DFT results

| Compound | Space group | System | Method | Result |
|---|---|---|---|---|
| FeCo2GaN | P4/mmm | - | r²SCAN | average Bader charge of Fe 0.60 e; average Bader charge of Co 0.29 e; average Bader charge of Ga 0.19 e; average Bader charge of N -1.37 e |
| orthorhombic AgCu7 | Cmmm | - | r²SCAN | plasma frequency ωp 8.88 eV; r.m.s. Fermi speed 11.4 ×10⁵ m/s; resistivity–mean free path product (ρλ) 7.24 ×10⁻¹⁶ Ω m²; ωp,min 8.83 eV; maximum plasma frequency 8.92 eV; product of bulk resistivity and mean free path (ρ0λ) along the optimal axis 7.15 ×10⁻¹⁶ Ω m² |
| orthorhombic SnAl3Nb12 | Pmmm | - | r²SCAN | formation enthalpy -0.2 eV per atom |
| orthorhombic In2AgMg4 | Cmmm | - | r²SCAN | average Bader charge of Mg 1.41 e; average Bader charge of Ag -2.62 e; average Bader charge of In -1.52 e |
| FeAsS | Pmn21 | - | r²SCAN | D(EF) 0.086 per eV per atom |
| orthorhombic Al5Pt2Ba | Immm | - | r²SCAN | volume-normalized absorption cross section of a small nanosphere in water (400–700 nm) 20 μm²/μm³; volume-normalized absorption cross section of a small nanosphere in water (700–1350 nm) 5.1 μm²/μm³ |
| monoclinic PaBaRb2S4 | P2/m | - | HSE | calculated direct band gap 2.11 eV |
| monoclinic NpKRb2Cl6 | P21/c | - | r²SCAN+rVV10 shifted to the HSE06 gap | refractive index n at 14° from [100] (λ = 589 nm) 1.61; refractive index at 21° from [001] at a wavelength of 589 nm 1.62; index of refraction along b at a wavelength of 589 nm 1.63 |
| triclinic TaTe4I | P-1 | - | r²SCAN+rVV10 | hydrostatic pressure coefficient of the energy gap -24.3 meV/GPa; calculated dE_g/d ln V 0.47 eV; calculated V(∂Eg^dir/∂V) 0.31 eV; bulk modulus 19.2 GPa |
| orthorhombic IrCo5W2 | Amm2 | - | r²SCAN | elastic shear modulus 139 GPa; E 352 GPa; Poisson's ratio σ 0.27; density ρ 14.7 g/cm^3; bulk modulus 254 GPa; AU 0.17 |
| trigonal Cu2AcNaSb2 | P-3m1 | - | r²SCAN+rVV10 | average volume per atom 24 Å³/atom |
| monoclinic MnCa2N3 | C2/c | - | r²SCAN | elastic constant C44 55.8 GPa; elastic constant C55 44.4 GPa; elastic constant C66 21.9 GPa; elastic constant C15 -15.9 GPa; elastic constant C25 -24.3 GPa; elastic constant C35 -7.6 GPa |
| Y2NiCu | P21/m | - | r²SCAN | average volume per atom 21 Å³/atom |
| orthorhombic InZn5Pt6 | Immm | - | r²SCAN | unscreened free-carrier plasma energy ħω_p 7.01 eV; smallest principal Drude plasma energy ħω_p 6.12 eV; energy of the lowest plasmon mode 15.54 eV; localized surface plasmon resonance quality factor −ε1/ε2 at 633 nm 0.37; solar absorptance of an opaque sample 35 %; daylight transmittance of a 10 nm film 33 % |
| K2CaCu2Cl6 | C2/m | - | r²SCAN+rVV10 | average Bader charge of K 0.88 e; average Bader charge of Ca 1.58 e; average Bader charge of Cu 0.60 e; average Bader charge of Cl -0.75 e |
| orthorhombic AlPtZr | Pnma | - | r²SCAN | D(EF) 0.50 per eV per atom |
| low-temperature Sn2Co3 | - | 119Sn Mössbauer parameters | r²SCAN | average isomer shift relative to CaSnO3 or SnO2 1.64 mm/s |
| hexagonal CaSb | P-62m | - | r²SCAN+rVV10 | volume-normalized absorption cross section of a small nanosphere in water (400–700 nm) 12 μm²/μm³; volume-normalized absorption cross section of a small nanosphere in water (700–1350 nm) 1.7 μm²/μm³ |
| monoclinic TmDy2Li3Se6 | C2/m | - | r²SCAN | mean Bader atomic volume of lithium 4.1 Å³; mean Bader atomic volume of dysprosium 16.1 Å³; mean Bader atomic volume of thulium 14.9 Å³; mean Bader atomic volume of selenium 35.8 Å³ |
| Ca2Ru2Si2B | C2/m | - | r²SCAN | average volume per atom 18 Å³/atom |
| monoclinic OsSrNa2O6 | P21/c | - | r²SCAN | electron effective mass at 6° from the a axis 0.65 m_0; electron effective mass along b 0.80 m_0; electron effective mass at 6° from the normal to the ab plane 1.6 m_0 |
| tetragonal CuMnZr6 | I4/mmm | - | r²SCAN | real dielectric function ε1(633 nm) -8.8; imaginary part of the dielectric function at 633 nm 20 |
| cubic Mg7Ca | Fm-3m | - | r²SCAN | volume-normalized absorption cross section of a small nanosphere in water (400–700 nm) 13 μm²/μm³; volume-normalized absorption cross section of a small nanosphere in water (700–1350 nm) 0.96 μm²/μm³ |
| tetragonal YLa14Sr | P4/mmm | - | r²SCAN | formation enthalpy 0.0 eV per atom |
| monoclinic Ga2In5Hf4 | P2/m | - | r²SCAN | Vzz at the Ga nucleus 2.75 ×10²¹ V/m²; quadrupole asymmetry parameter for gallium 0.62; magnitude of the Ga quadrupole coupling constant 11.4 MHz; highest Ga NQR frequency 6.05 MHz |
| orthorhombic AlMnSc | Amm2 | - | r²SCAN | orbital-resolved DOS at EF for Sc 3d (eV⁻¹ per Sc atom) 0.81; orbital-resolved DOS at EF for Mn 3d (eV⁻¹ per Mn atom) 0.50; orbital-resolved DOS at EF for Al 3p (eV⁻¹ per Al atom) 0.26 |
| tetragonal Ga2CuNiLa | P4/nmm | - | r²SCAN | volume-normalized absorption cross section of a small nanosphere in water (400–700 nm) 22 μm²/μm³; volume-normalized absorption cross section of a small nanosphere in water (700–1350 nm) 5.3 μm²/μm³ |
| monoclinic Al11FeY | C2/m | - | r²SCAN | average volume per atom 16 Å³/atom |
| Sc6Mg5Tl | Cmmm | - | r²SCAN | net magnetic moment μ 0.0 μ_B/atom |
| monoclinic Mo3V2Nb2 | C2/m | - | r²SCAN | interband contribution to ε2 at 0.5 eV 148; interband contribution to ε2 at 0.75 eV 76; interband contribution to ε2 at 1 eV 46; interband contribution to ε2 at 1.25 eV 36; interband contribution to ε2 at 1.5 eV 33; interband contribution to ε2 at 2 eV 29 |
| rhombohedral CrMn4Se8 | R-3m | - | r²SCAN | formation enthalpy -0.7 eV per atom |
| Ti6IrSn | Pm-3 | 193Ir Mössbauer spectrum | r²SCAN | Ir Mössbauer shift δ (w.r.t. Ir metal) 1.71 mm/s |